First-principles data

At the r²SCAN on HSE06 geometries level, a magnesium–silicon defect pair (Mg_Hf–Si_Hf) in ordered Hf0.5Zr0.5O2 [#7] (polar orthorhombic phase, Hf and Zr in alternate (001) planes, charge -1, spin 1/2, about C1 symmetry, nucleus: O with 1 Si at 1.60 Å and 1 Zr at 2.20 Å, 2.72 Å from the atom with the most spin) (remark: this charge is never the stable one) shows an e²qQ/h for ¹⁷O of -4.00 MHz and a net spin within the atom's Voronoi cell of 0.050 electrons.